Calculated properties

Q: What does rev-vdW-DF2 give for an ordered monolayer of the thiol C12H26S (R-SH → RS* + H*, R = dodecyl, H* on a surface anion) on clean AlN(10-10) (3.24 molecules per nm², 1 per cell)?
A: The number of gauche dihedrals in the tail chains is 0 per cell, the mean number of adsorbate–substrate bonds is 2 per molecule and the average adsorbate–substrate bond length d(S–Al) is 2.47 Å.

Task: estimate the rev-vdW-DF2 result for an ordered monolayer of the alkyne C10H18 (R-C≡CH → RCC* + ½ H2, R = octyl) on bare Co(0001) surface (4.76 molecules per nm², 1 per cell).
Answer: number of gauche dihedrals in the tail chains 0 per cell, mean number of adsorbate–substrate bonds 6 per molecule and average adsorbate–substrate bond length d(C–Co) 1.99 Å

Q: What does rev-vdW-DF2 give for an ordered monolayer of the phosphonic acid C8H19O3P (R-PO(OH)2 → RPO3* + H2, R = octyl) on bare W(110) (4.72 molecules per nm², 1 per cell)?
A: The number of gauche dihedrals in the tail chains is 0 per cell, the mean number of adsorbate–substrate bonds is 3 per molecule and the average adsorbate–substrate bond length d(O–W) is 2.05 Å.

Task: estimate the rev-vdW-DF2 result for an ordered monolayer of the carboxylic acid C11H5F17O2 (R-COOH → RCOO* + ½ H2, R = 1H,1H,2H,2H-perfluorodecyl) on bare Cu(100) surface (2.63 molecules per nm², 1 per cell).
Answer: number of gauche dihedrals in the tail chains 0 per cell, mean number of adsorbate–substrate bonds 3 per molecule and average adsorbate–substrate bond length d(O–Cu) 2.07 Å

Task: estimate the rev-vdW-DF2 result for an ordered monolayer of the phosphonic acid C4H11O3P (R-PO(OH)2 → RPO3H* + H*, R = butyl, H* on a surface anion) on clean monoclinic HfO2(-111) (4.58 molecules per nm², 2 per cell) (remark: a proton has passed between the heads, so the equation gives their average form).
Answer: number of gauche dihedrals in the tail chains 0 per cell, mean number of adsorbate–substrate bonds 1.5 per molecule and average adsorbate–substrate bond length d(O–Hf) 2.16 Å

Task: estimate the rev-vdW-DF2 result for an ordered monolayer of the silanetriol C11H24O3Si (O-H* + R-Si(OH)3 → O-Si(OH)2R* + H2O, R = undec-10-enyl) on α-cristobalite SiO2(101) (4.9 single silanols/nm²) (2.45 molecules per nm², 1 per cell) (remark: the silanes aren't cross-linked).
Answer: number of gauche dihedrals in the tail chains 0 per cell, mean number of adsorbate–substrate bonds 1 per molecule and bond distance between the adsorbate Si and the surface O 1.66 Å

Q: What does rev-vdW-DF2 give for an ordered monolayer of the alkyne C12H5F17 (Si-H* + R-C≡CH → Si-CH=CHR*, R = 1H,1H,2H,2H-perfluorodecyl) on Si(100)-(2×1), with one H on each dimer atom (3.38 molecules per nm², 2 per cell)?
A: The number of gauche dihedrals in the tail chains is 0 per cell, the mean number of adsorbate–substrate bonds is 1 per molecule and the average adsorbate–substrate bond length d(C–Si) is 1.88 Å.

Task: estimate the rev-vdW-DF2 result for an ordered monolayer of the thiol C8H18S (R-SH → RS* + H*, R = octyl, H* on a surface anion) on bare α-Al2O3(0001) slab (2.56 molecules per nm², 1 per cell).
Answer: number of gauche dihedrals in the tail chains 0 per cell, mean number of adsorbate–substrate bonds 1 per molecule and bond distance between the adsorbate S and the surface Al 2.21 Å

Q: What does rev-vdW-DF2 give for an ordered monolayer of the phosphonic acid C8H19O3P (R-PO(OH)2 → RPO3H* + ½ H2, R = octyl) on bare Ru(0001) (3.97 molecules per nm², 1 per cell)?
A: The number of gauche dihedrals in the tail chains is 0 per cell, the mean number of adsorbate–substrate bonds is 3 per molecule and the average adsorbate–substrate bond length d(O–Ru) is 2.26 Å.

Q: What does rev-vdW-DF2 give for an ordered monolayer of the thiol C18H38S (R-SH → RS* + ½ H2, R = octadecyl) on bare Rh(111) surface (4.02 molecules per nm², 1 per cell)?
A: The number of gauche dihedrals in the tail chains is 0 per cell, the mean number of adsorbate–substrate bonds is 3 per molecule and the average adsorbate–substrate bond length d(S–Rh) is 2.50 Å.

Task: estimate the rev-vdW-DF2 result for an ordered monolayer of the thiol C8H18S (R-SH → RS* + ½ H2, R = octyl) on bare Au(111) surface (5.49 molecules per nm², 2 per cell) (remark: without the metal adatoms that real thiolates bind; without the herringbone reconstruction).
Answer: number of gauche dihedrals in the tail chains 0 per cell, mean number of adsorbate–substrate bonds 2 per molecule and average adsorbate–substrate bond length d(S–Au) 2.52 Å

Task: estimate the rev-vdW-DF2 result for an ordered monolayer of the amine C12H27N (R-NH2 → RNH2*, R = dodecyl) on clean monoclinic ZrO2(-111) (2.25 molecules per nm², 1 per cell).
Answer: number of gauche dihedrals in the tail chains 0 per cell, mean number of adsorbate–substrate bonds 1 per molecule and bond distance between the adsorbate N and the surface Zr 2.39 Å

Task: estimate the rev-vdW-DF2 result for an ordered monolayer of the thiol C11H24OS (R-SH → RS* + ½ H2, R = 11-hydroxyundecyl) on bare Mo(110) surface (3.58 molecules per nm², 1 per cell).
Answer: number of gauche dihedrals in the tail chains 0 per cell, mean number of adsorbate–substrate bonds 3 per molecule and average adsorbate–substrate bond length d(S–Mo) 2.47 Å

Q: What does rev-vdW-DF2 give for an ordered monolayer of the carboxylic acid C19H38O2 (R-COOH → RCOO* + ½ H2, R = octadecyl) on bare Ag(111) surface (5.56 molecules per nm², 2 per cell)?
A: The number of gauche dihedrals in the tail chains is 0 per cell, the mean number of adsorbate–substrate bonds is 2.5 per molecule and the average adsorbate–substrate bond length d(O–Ag) is 2.32 Å.

Q: What does rev-vdW-DF2 give for an ordered monolayer of the phosphonic acid C10H6F17O3P (R-PO(OH)2 → RPO3H* + H*, R = 1H,1H,2H,2H-perfluorodecyl, H* on a surface anion) on bare anatase TiO2(101) (2.07 molecules per nm², 2 per cell)?
A: The number of gauche dihedrals in the tail chains is 0 per cell, the mean number of adsorbate–substrate bonds is 2 per molecule and the average adsorbate–substrate bond length d(O–Ti) is 2.02 Å.

Q: What does rev-vdW-DF2 give for an ordered monolayer of the carboxylic acid C9H18O2 (R-COOH → RCOO* + ½ H2, R = octyl) on bare Ta(110) surface (5.21 molecules per nm², 2 per cell) (remark: a carboxylate has bent over, and binds through its carbon too)?
A: The number of gauche dihedrals in the tail chains is 0 per cell, the mean number of adsorbate–substrate bonds is 7.5 per molecule, the average adsorbate–substrate bond length d(O–Ta) is 2.24 Å and the average adsorbate–substrate bond length d(C–Ta) is 2.42 Å.

Q: What does rev-vdW-DF2 give for an ordered monolayer of the alcohol C18H38O (R-OH → RO* + H*, R = octadecyl, H* on a surface anion) on bare Cu2O(111) (3.23 molecules per nm², 1 per cell) (remark: a non-stoichiometric surface may be more stable; protons moved, so the layer isn't quite the equation's product; includes a rearrangement of the surface)?
A: The number of gauche dihedrals in the tail chains is 0 per cell, the mean number of adsorbate–substrate bonds is 1 per molecule and the bond distance between the adsorbate O and the surface Cu is 1.95 Å.

Task: estimate the rev-vdW-DF2 result for an ordered monolayer of the silanetriol C11H26O3Si (O-H* + R-Si(OH)3 → O-Si(OH)2R* + H2O, R = undecyl) on β-Si3N4(0001) substrate with 6.0 OH sites/nm² and 6.0 NH sites/nm² (2 molecules per nm², 1 per cell) (remark: the silanes aren't cross-linked).
Answer: number of gauche dihedrals in the tail chains 0 per cell, mean number of adsorbate–substrate bonds 1 per molecule and bond distance between the adsorbate Si and the surface O 1.69 Å

Task: estimate the rev-vdW-DF2 result for an ordered monolayer of the amine C10H6F17N (R-NH2 → RNH2*, R = 1H,1H,2H,2H-perfluorodecyl) on clean monoclinic WO3(001) (3.69 molecules per nm², 2 per cell).
Answer: number of gauche dihedrals in the tail chains 0 per cell, mean number of adsorbate–substrate bonds 1 per molecule and average adsorbate–substrate bond length d(N–W) 2.35 Å